Formula  Case  Theory  Remark  Shortest C-Si distance from the solute [Å]  Shortest C-Ni distance from the solute [Å]  q_Bader of the C solute [e]  V_Vor(C solute) [Å3]
C substituting for Si at the coincidence interface of Si-terminated NiSi2(111) with O-terminated α-quartz SiO2(0001)  most stable site, one solute atom per 0.88 nm², matched at 7:4 surface cells, rotated by 19.1°, SiO2 strained by 2.4% and 2.4%  r2SCAN  an idealized interface, with no sites tried inside the SiO2; the partner has distorted  1.99  2.27  -2.28  12.1